amorphous Ta$_{0.77}$Nb$_{0.23}$O$_{2.5}$ | r2SCAN meta-GGA (remark: a learned potential made the glass) | zero-frequency dielectric constant 20.389
amorphous Al$_{2}$O$_{3}$-Na$_{2}$O-SiO$_{2}$-ZrO$_{2}$ (25.6 mol% SiO$_{2}$, 24.1 mol% ZrO$_{2}$ and 23.3 mol% Na$_{2}$O, balance Al$_{2}$O$_{3}$) | r2SCAN meta-GGA (remark: a learned potential made the glass) | zero-frequency dielectric constant 8.187
amorphous ZnO-SiO$_{2}$-In$_{2}$O$_{3}$-WO$_{3}$ (20.8 mol% SiO$_{2}$, 9.8 mol% WO$_{3}$ and 9.3 mol% In$_{2}$O$_{3}$, balance ZnO) | r2SCAN meta-GGA (remark: a learned potential made the glass) | zero-frequency dielectric constant 12.904
amorphous In$_{0.79}$Sn$_{0.15}$Zn$_{0.06}$O$_{1.545}$ | r2SCAN meta-GGA (remark: a learned potential made the glass) | zero-frequency dielectric constant 16.500
amorphous Al$_{2}$O$_{3}$-La$_{2}$O$_{3}$-Ta$_{2}$O$_{5}$ (29 mol% La$_{2}$O$_{3}$ and 13 mol% Ta$_{2}$O$_{5}$, balance Al$_{2}$O$_{3}$) | r2SCAN meta-GGA (remark: a learned potential made the glass) | zero-frequency dielectric constant 15.380
amorphous Si$_{0.64}$Ca$_{0.36}$O$_{x}$N$_{y}$ (N/(N+O) = 0.44) | r2SCAN meta-GGA (remark: a learned potential made the glass) | zero-frequency dielectric constant 9.681
amorphous Ge43Se57 | r2SCAN meta-GGA (remark: a learned potential made the glass) | zero-frequency dielectric constant 16.135
amorphous Ge$_{32}$Si$_{18}$Te$_{50}$ | r2SCAN meta-GGA (remark: a learned potential made the glass) | zero-frequency dielectric constant 19.817